r2SCAN meta-GGA gives perovskite HfSrS3 (Pnma) an enthalpy of formation of -2.10 eV/atom.
r2SCAN meta-GGA gives monoclinic AmK2F7 (C2/c) an enthalpy of formation of -3.12 eV/atom.